DFT results

A surface Hf atom (bonded to 6 O, and to C of the adsorbate; 0.9 Å below the adsorbate-free surface's top heavy atom) beside intact adsorbed AlMe2(OiPr) on bare m-HfO2(-111) surface (surface concentration Γ = 0.76 nm⁻²) was studied in r2SCAN ΔSCF on r2SCAN+rVV10 geometries (remark: its lab check passed, but had no case like this; its calibration, in a metal, may not carry over; less sure for a transition metal in a compound), where its binding energy E_b of the hafnium 4f7/2 level with respect to the vacuum level of the surface without adsorbates (calibrated to one measured line) equals 21.76 eV.